Al3Hf (I4/mmm, tetragonal), D0_22 structure, 0.2 at.% excess Al by RPBE + transition-state theory with r2SCAN vibrations (remark: the same calculation in r2SCAN missed its lab check on diffusion in compounds; a lower path may exist) => Arrhenius activation energy at 300 °C of the net-transport (not tracer) diffusivity of whole formula units (along c) 4.38 eV, log10 of the net-transport (not tracer) diffusivity of whole formula units in cm²/s at 100 °C (along c) -60.0, log10 of the net-transport (not tracer) diffusivity of whole formula units in cm²/s at 300 °C (along c) -39.5, log10 of the net-transport (not tracer) diffusivity of whole formula units in cm²/s at 400 °C (along c) -33.8
rutile TiO2 (P42/mnm), Mo on Ti's site, net spin 1 μB at charge +1 and 2 μB at charge 0 by HSE06 (remark: depends on the cell's size; such energies were too low in their lab check) => vertical photoionization energy (electron release from charge 0) 1.79 eV
surface of amorphous InGaZnO4, initially bare, with 6.0 HF per nm² added, recoil ejection of F from the surface, F kicked along the outward surface normal with 6.129 eV, bonded by 1 F-Zn and 1 F-In bonds, 0.38 Å beneath the topmost atom, 1.16 nm² supercell, T = 0 K, single trajectory by r2SCAN molecular dynamics (remark: the fragment may still share charge with the slab where its flight was stopped; a learned potential made the glass) => kinetic energy of the F along the normal (at 6.98 fs) 5.36 eV, kinetic energy of the F along the normal (at 14.68 fs) 4.15 eV, kinetic energy of the F along the normal (at 21.92 fs) 3.28 eV, kinetic energy of the F along the normal (at 30.92 fs) 2.55 eV, kinetic energy of the F along the normal (at 41.42 fs) 2.08 eV, kinetic energy of the F along the normal (at 53.42 fs) 1.78 eV
monoclinic hafnium oxide (P21/c, monoclinic), defect pair of a tungsten substitutional on hafnium and a scandium substitutional on hafnium, charge 0, spin 1/2, about C1 symmetry, nucleus: O with 1 W at 2.13 Å and 3 Hf at 2.17 to 2.28 Å, 2.13 Å from the atom with the most spin by PBEsol on HSE06 geometries => isotropic ¹⁷O hyperfine coupling a 0.43 MHz, axial ¹⁷O hyperfine coupling b (A∥ = a + 2b) -5.10 MHz, quadrupole coupling eQVzz/h of ¹⁷O -2.23 MHz, net spin on the atom (in its Voronoi cell) 0.044 electrons
carbon (Fd-3m, cubic), defect pair of a substitutional magnesium impurity and a substitutional germanium impurity, total magnetization (μB): 0 for q = 0, 1 for q = -1 by r2SCAN (remark: it has rearranged away from the named sites; such values missed their lab check) => emission width at 0 K (hole capture at charge -1) 0.47 eV
silicon, defect pair of sodium at an interstitial site and a substitutional gold impurity, charge -1, spin 1/2, about C1 symmetry, nucleus: Au with 4 Si at 2.33 to 2.50 Å and 1 Na at 2.57 Å, part of the defect, 2.5 Å from the atom with the most spin by r2SCAN on HSE06 geometries (remark: transition-metal guests' couplings missed their lab check; the orbital term is left out, and may be large) => isotropic ¹⁹⁷Au hyperfine coupling a -16.9 MHz, axial ¹⁹⁷Au hyperfine coupling b (A∥ = a + 2b) 16.1 MHz
the reaction CH2CH* → C2H2* + H* on Si-terminated HfSi(210) (axes b < c < a) by RPBE//rev-vdW-DF2 => activation barrier from the adsorbed reactant 1.15 eV
silylated SiO2 (α-cristobalite, (101) face) with 2.4 –OSi(CH₃)₃ and 2.4 residual OH per nm², C atom (in a molecule with no bond to the surface; bonded to O and 2 C; one of 2 alike) of intact adsorbed acetylacetone (enol), coverage = 0.61/nm2 by PBEsol ΔSCF on r2SCAN+rVV10 geometries (remark: not checked against measurements; one of several forms of this termination; at best metastable, as a reacted form is lower) => core-level C 1s binding-energy shift (relative to C bonded to O and 2 C in gaseous Hacac, C-O 1.25 Å, C-C 1.43 to 1.50 Å) -0.52 eV
Ga2O3 with an amorphous structure, O atom (bonded to 3 Ga; 3.95 Å from the defect) (the lower in coupling of 2 such) at interstitial H (charge +1; as a hydroxyl; nearest metals Ga at 2.4 Å, Ga at 2.5 Å, Ga at 2.7 Å, Ga at 3.0 Å and Ga at 3.5 Å) by HSE06 on r2SCAN geometries (remark: such values missed their lab check; a learned potential made the glass; includes a lasting rearrangement of the glass; the sign means little, as η is near 1) => quadrupole coupling C_Q of ¹⁷O -4.50 MHz
molybdenum (Im-3m, cubic), random distribution of F on the Mo sublattice, c = 6.0/100 per lattice site by PBEsol (remark: many defects may have changed form on relaxing) => density 10.0 g/cm³, volume change from the perfect crystal with as many sites (uncertain by 0.5 points or more) -0.7 %
wurtzite ZnO(10-10) fluorinated to 11.9 F/nm², surface Zn atom (bonded to 2 F and O, and to Cl of the adsorbate; 1.2 Å below the adsorbate-free surface's top heavy atom) beside reacted ZrCl4 (split into Cl3F2Zr (with F2 from the slab, on O and Zn) and Cl (on Zn)), coverage = 0.75/nm2 by HSE06 ΔSCF on r2SCAN+rVV10 geometries (remark: its lab check passed, but had no case like this; the surface is metastable, as it has a lower form; other products may be lower) => core-level Zn 2p3/2 binding-energy shift (relative to the substrate's own line) 0.80 eV
gas-phase ion-pair formation e⁻ + Pt(vtms)(CO)2 → Pt(vtms)(CO)⁻ + CO⁺ + e⁻, vtms: vinyltrimethylsilane by B2GP-PLYP-D3(BJ)//ωB97X-D3(BJ) (remark: not checked against measurements) => thermochemical threshold energy at 0 K 14.53 eV
hydroxylated (0001) surface of α-Al2O3 with a bridging OH density of 15.3 nm⁻², O atom (bonded to C and Ta; accepting 2 H bonds from O; one of 5 alike) of intact adsorbed Ta(OEt)5, coverage = 0.73/nm2 by r2SCAN on r2SCAN+rVV10 geometries => Bader charge of O (ground state) -1.20 e, Bader charge of O (with the core hole, counting its charge) -0.72 e, adsorbate's gain of Bader electrons with the core hole (which overstates the charge transfer) 0.12, range of the initial-state O 1s shifts over the like atoms (highest less lowest) 0.49 eV
SiH3CH3 adsorbate on tetragonal MoSi2(112) (Si termination) precovered with N(CH3)2 at 4.0 nm⁻², 1.24 nm² of surface per periodic cell by optB88-vdW//rev-vdW-DF2 (remark: the same calculation in rev-vdW-DF2 missed its lab check on clean surfaces) => adsorption energy (negative if bound) -0.40 eV, change in adsorption energy from the clean surface (positive if weaker) -0.03 eV
gaseous RhH(CH3O)(MeCp) by ωB97X-D3(BJ) => dipole moment 3.48 D
K_Ta in a-Ta39Al14N47, unweighted average over sites by PBEsol on r2SCAN geometries (remark: not checked against measurements; a learned potential made the glass) => substitution energy (against bulk K and bulk Ta) 3.34 eV